Computed values

Formula; Space group; Case; Functional; ¹⁷O isotropic hyperfine coupling constant [MHz]; A_dip(¹⁷O) (A∥ = A_iso + 2A_dip) [MHz]; eQV_zz/h at the ¹⁷O nucleus [MHz]; Voronoi spin population of the atom [electrons]
alpha-quartz silicon dioxide; P3_221; vanadium atom occupying a Si lattice site, charge 0, spin 1/2, about C2 symmetry, nucleus: O with 2 Si at 1.61 to 1.62 Å, 3.55 Å from the atom with the most spin, mean of 2 alike; PBEsol on HSE06 geometries; -1.30; -0.30; -5.20; 0.001